Simulation summary

Task: estimate the rMS-RPBEl result for the (100) surface of SiGe (space group Pnnm) (11.1 Å film, hydrogen-capped).
Answer: ionization potential 4.8 eV

Task: estimate the PBEsol+D3(BJ) result for Cl6 K1 Mg1 Sb1 (space group P312) (remark: doubtful: it relaxed to a cell whose proportions differ from the given one's by over 8%).
Answer: Voigt–Reuss–Hill shear modulus 6.76 GPa, polycrystalline Young's modulus (Hill) 18.82 GPa, elastic stiffness coefficient c11 46.73 GPa, elastic stiffness coefficient c12 33.53 GPa, elastic stiffness coefficient c13 21.13 GPa and elastic stiffness coefficient c33 30.95 GPa